DFT results

Within EV93, neutral interstitial lithium in SnRaF6 (space group R-3) (cell size N_atoms = 24) is found to have a cell spin magnetic moment of 1.004 μB and a maximum local spin moment of 0.479 μB.

A (110)-oriented surface of Ni3PtFeMn (space group P4mm) (7.4 Å thick) was studied in PBEsol, where its average nearest-neighbor distance equals 2.428 angstrom, its slab thickness between the outermost nuclei equals 6.017 angstrom and its shortest interatomic distance equals 2.365 angstrom.

Silicon at the antimony position (site 3 of 4) in antimony(III) sulfide (space group P-1) (on 1 of 16 sublattice sites) was studied in r2SCAN+D3(BJ), where its lattice parameter a equals 6.149 angstrom, its b lattice parameter equals 8.941 angstrom, its cell length c equals 10.52 angstrom, its average distance from the dopant site to its 3 nearest neighbors equals 2.139 angstrom and its volume change per atom equals -1.019 %.

Within HSE06, a (100)-oriented surface of ZnLiRbO2 (space group C2/m) (14.3 Å thick) is found to have a calculated minimum vertical band gap of 2.789 eV.

Within OFR2, PdPtCa2 (space group P4/mmm) is found to have an electronic DOS in a window of about ±0.4 eV centered on the Fermi energy of 0.300 states/eV per atom.

Within r2SCAN+SOC, arsenic at the germanium position in In3CoSc3Ge2 (space group P31m) (on 1 of 6 sublattice sites) (remark: doubtful: it includes the strain energy of another functional's geometry) is found to have a substitutional energy of -0.21 eV.

Within HSE06+D3, Pt2ZrS6 (space group C2/m) is found to have a mean interlayer spacing ⟨d⟩ of 5.772 angstrom.

A (110)-oriented surface of Cu2STe (space group I-42d) (5.8 Å thick) was studied in r2SCAN, where its average nearest-neighbor distance equals 2.288 angstrom, its slab thickness between the outermost nuclei equals 4.384 angstrom and its shortest interatomic distance equals 2.161 angstrom.

Bismuth at the magnesium position in MoMgN2 (space group P6_3/mmc) (on 1 of 8 sublattice sites) was studied in rev-vdW-DF2 (remark: doubtful: it includes the strain energy of another functional's geometry), where its substitutional energy equals 8.38 eV.

Within vdW-DF3-opt1, a neutral indium interstitial in In3PAs2 (space group Cm) (cell size N_atoms = 36) is found to have a calculated electronic gap between occupied and empty levels of 0.000 eV.

A (11-20)-oriented surface of Ti4GeC2Bi (space group P-6m2) (6.3 Å thick) was studied in HSE06, where its calculated electronic band gap equals 0.00 eV.

Neutral zirconium on the copper site in CuZr5Sb3 (space group P6_3/mcm) (cell size N_atoms = 36) was studied in PBEsol, where its electronic DOS in a window of about ±0.4 eV centered on the Fermi energy equals 0.663 states/eV per atom.

Within r2SCAN, a neutral S vacancy (next to 1 Bi and 2 La) in Rb2LaBiS4 (space group P2/m) (32-atom cell, from the pure elements) is found to have an E_f of 3.57 eV.

Within PET-OMat-S (machine-learned potential), phosphorus at the nitrogen position in Ag3NO3Se (space group R3c) (on 1 of 4 sublattice sites) is found to have a substitutional energy of -1.37 eV.

Neutral interstitial boron in Al8Fe4Ca (space group C2/m) (supercell size: 26 atoms, reference: pure elements) was studied in optB88-vdW (remark: doubtful: it includes the strain energy of another functional's geometry), where its E_f equals 1.53 eV.

Within r2SCAN, GaZn5Ca6 (space group C2/m) is found to have an electronic DOS in a window of about ±0.4 eV centered on the Fermi energy of 0.562 states/eV per atom.